tantalum niobium titanium carbide (Ta3Nb2TiC6) [P1] was studied in r²SCAN-L, where its density of states within about 0.4 eV of the Fermi level equals 0.335 states/eV per atom.

Within PBEsol, a lanthanum-on-scandium substitution (9-fold site) in Sc-Ru-Sn compound Sc6Ru5Sn [C2/m] (1/12 substitution) is found to have a substitution energy of 1.59 eV.

The (10-10) facet of palladium nickel antimonide (Pd2NiSb6) [P-31m] (slab thickness = 5.7 Å) was studied in r2SCAN, where its surface energy equals 0.68 J/m2.

Within r2SCAN, a neutral magnesium antisite on the gallium site (6-fold site) in Mg-Ni-Ga compound MgNi6Ga8 [R-3] (30-site supercell) is found to have a density of states within about 0.4 eV of the Fermi level of 0.335 states/eV per atom.

beryllium zinc telluride (BeZnTe2) [Pmc21] was studied in mBEEF, where its volume equals 25.5 Å³/atom.

Within HSE06, Ge2N8SiSn3 [R3m] is found to have a calculated widest gap near the Fermi level of 1.928 eV and a calculated gap between filled and empty levels of 1.928 eV.

A neutral magnesium vacancy (site 1 of 3) in magnesium cadmium mercury sulfide (Mg3Cd2HgS6) [Cm] (36 atoms per supercell, pure elements as reference) was studied in LDA (remark: doubtful: it includes the strain energy of another functional's geometry), where its defect formation energy equals 6.20 eV.

ScIn2GaAl3N7 [Cm] was studied in PBEsol, where its energy of formation equals -0.93 eV/atom.

A selenium-on-tellurium substitution in zirconium copper telluride (Zr6CuTe2) [P31m] (1/12 substitution) was studied in r2SCAN, where its density of states within about 0.4 eV of the Fermi level equals 0.609 states/eV per atom.

the Ge3N4O3Y2 (100) surface [P-421m] (slab thickness = 11.7 Å) was studied in r²SCAN+D3(BJ), where its electron affinity equals 2.96 eV.

Bi substituting for Te in Cd3HgTe4 [I-42m] (1 in 16) was studied in LDA (remark: doubtful: it includes the strain energy of another functional's geometry), where its substitution energy equals 1.63 eV.

The (100) surface of Ag4Zn5 [I4/mmm] (16.5 Å film) was studied in HSE06, where its calculated band gap equals 0.00 eV.